DFT-HSE06 run on Al2GeS [I-42d] finished: calculated band gap Eg = 1.8 eV
DFT-r2SCAN run on Ca11Fe2N10 [Cm] finished: calculated band gap Eg = 0.8 eV
r2SCAN+rVV10 run on Ba2AuP [Cmcm] finished: calculated band gap Eg = 0.0 eV
DFT-HSE06 run on VF2 [P42/mnm] finished: calculated band gap Eg = 3.6 eV